Formula & Symmetry & Method & Result \\
\hline
Hf2FePdBi2 & I-42d & DFT (r2SCAN) & field gradient Vzz (Hf) -7.18 ×10²¹ V/m²; field gradient's asymmetry (Hf) 0.87; quadrupole coupling size (Hf) 585 MHz; highest NQR line (Hf) 115 MHz; field gradient Vzz (Fe) 0.39 ×10²¹ V/m²; field gradient's asymmetry (Fe) 0.00 \\
Hf2CuGe4 & Cmcm, no. 63 & DFT (r2SCAN) & field gradient Vzz (Cu) 1.51 ×10²¹ V/m²; field gradient's asymmetry (Cu) 0.01; quadrupole coupling size (Cu) 8.03 MHz; highest NQR line (Cu) 4.02 MHz \\
RaSnS3 & Pnma, no. 62 & r²SCAN+rVV10 & field gradient Vzz (Ra) -20.7 ×10²¹ V/m²; field gradient's asymmetry (Ra) 0.50; field gradient Vzz (Sn) -9.36 ×10²¹ V/m²; field gradient's asymmetry (Sn) 0.45 \\
Ga2GeCl8 & C2/m, no. 12 & r²SCAN+rVV10 & field gradient Vzz (Ga) -5.02 ×10²¹ V/m²; field gradient's asymmetry (Ga) 0.28; quadrupole coupling size (Ga) 20.7 MHz; highest NQR line (Ga) 10.5 MHz; field gradient Vzz (Ge) -2.09 ×10²¹ V/m²; field gradient's asymmetry (Ge) 0.03 \\